When the [La(C2H6O7P2)(H2O)6]⁺ cation in water (square antiprismatic, singlet, ligand bound by 2 phosphoryl O, protonated at alcohol O and phosphoryl O ×2; ligand, in any protonation state: 1-hydroxyethane-1,1-diphosphonate) is calculated with ωB97M-V/SMD//B3LYP-D4 with no outer waters, the lowest Wiberg bond order from La to the ligand's phosphoryl O is 0.37, the highest Wiberg bond order from La to the ligand's phosphoryl O is 0.39, the minimum La–water Wiberg bond order is 0.24 and the maximum lanthanum–water bond order (Wiberg) is 0.25.